With r²SCAN, we obtain for a (010)-oriented surface of Sc5HfZn6 in Cmmm, orthorhombic (slab thickness = 20.9 Å) a computed band gap of 0.0 eV. Calculations on Cl at the Se position in Cd6SSe2Te3 in Pmm2, orthorhombic (site fraction 1/4) with r2SCAN+rVV10 (remark: doubtful: it includes the strain energy of another functional's geometry) yield a substitution energy of 0.5 eV. Calculations on NiPd2Fe in P4/mmm, tetragonal with RPA@PBEsol (remark: doubtful: it includes the strain energy of another functional's geometry) yield an energy of mixing from Ni3Fe and Pd3Fe in the Pm-3m structure of -5.727 meV/atom. With HSE, we obtain for a (110)-oriented surface of Ga2GeBi in I-42d, tetragonal (slab thickness = 10.6 Å) a density of states within about 0.2 eV of the Fermi level of 0.306 states/eV per atom. Calculations on a (111)-oriented surface of cobalt metal (Co) in Fm-3m, cubic (slab thickness = 4.0 Å) with HSE (remark: doubtful: it includes the strain energy of another functional's geometry) yield a surface energy of 2.3 J/m². As measured, Co (Fm-3m) has a mean surface energy of 2.282 J/m² (high temperature, near melting point). Calculations on Ge at the Sn position (site 3 of 3) in Mg6Sn5Bi in C2/m, monoclinic (site fraction 1/10) with HSE yield a substitution energy of 0.2 eV. With PBEsol+DMFT, we obtain for FeIr2Pd in R-3m a computed band gap of 0.0 eV. With HSE, we obtain for Bi at the Ge position (site 3 of 3) in Ca5Ge3O11 in P-1, triclinic (site fraction 1/6) a computed widest gap near the Fermi level of 2.084 eV, a computed gap between filled and empty levels of 1.874 eV, a net spin moment of the cell of 1 μB and a largest spin moment on one atom of 0.348 μB.